First-principles data

formula & case & theory & shorter of the two new C-Ge bond distances in the product [Å] & d(C–Ge) in the product (longer of the two new bonds) [Å] \\
\hline
bare germanium (001) wafer surface, 2×1 reconstructed & reaction C2H4(g) → C2H4* (addition to dangling bonds; one C atom bonds to each site) at the two atoms of one dimer (bare Ge and bare Ge), periodic surface cell, 2.56 nm² & r2SCAN+rVV10 & 2.02 & 2.03 \\